Simulation summary

Task: estimate the r2SCAN meta-GGA result for the point defect O(i) in iridium monosilicide (#62) (H2O and H2 partial pressures of 1 bar each, compound formation neglected) (remark: not checked against measurements).
Answer: log10 of the equilibrium concentration of dissolved O in atoms per host atom at 100 °C -34.7, log10 of the equilibrium concentration of dissolved O in atoms per host atom at 400 °C -20.1 and log10 of the equilibrium concentration of dissolved O in atoms per host atom at 800 °C -13.3

Q: What does rev-vdW-DF2 give for an ordered monolayer of the amine C4H11N (R-NH2 → RNH2*, R = butyl) on bare monoclinic HfO2(-111) (2.29 molecules per nm², 1 per cell) (remark: this kind of calculation missed its lab check; such tilts were far too large)?
A: The θ_tilt of the chains (vs surface normal) is 73 °.

Task: estimate the r2SCAN meta-GGA result for the point defect F(O) in zirconium silicate (#141) (q = +1) (remark: such values missed their lab check; the frozen core may make Si's shifts 10 to 20% too large).
Answer: defect-induced change in the 2p binding energy of one silicon atom 1.7 Å from the center of the defect (initial-state model, relative to the perfect crystal) 1.12 eV and defect-induced change in the 2p binding energy of one silicon atom 3.2 Å from the center of the defect (initial-state model, relative to the perfect crystal) 0.28 eV

Task: estimate the r2SCAN+rVV10+SOC result for Ga on N's site in free-standing monolayer h-BN (remark: such values missed their lab check).
Answer: charge-state transition level (0/+1) referenced to the VBM 1.07 eV, position of the +1/0 defect transition level relative to E_vac -4.97 eV, charge-state transition level (−1/0) referenced to the VBM 3.90 eV and position of the 0/-1 defect transition level relative to E_vac -2.14 eV